| Formula | Symmetry | Case | Functional | Remark | Bulk modulus B0 [GPa] |
|---|---|---|---|---|---|
| La3ScPt4 | P4/mmm | - | r2SCAN | - | 102 |
| tetragonal N1 Ni1 Pt1 Ru2 | P4/mmm | under 10 GPa pressure | PBEsol | - | 344 |
| tetragonal Ge2 Mn1 | I4/mmm | - | HSE06 | doubtful | 62 |
| rhombohedral I6 Sn1 Sr2 | R-3m | - | PET-OMAD-S+D3(BJ) (machine-learned potential) | - | 16 |